Calculations on Co₇Ge₂ (Cmcm) with DFT-r2SCAN yield a G of 62 GPa and an elastic modulus of 168 GPa.